First-principles data

## HfSiO4 (I41/amd), Y on Hf's site next to Y on Hf's site, in its lowest form at each charge
HSEsol results
remark: not checked against measurements
relaxation volume ΔV_rel of the 0 charge state: 17.8 Å3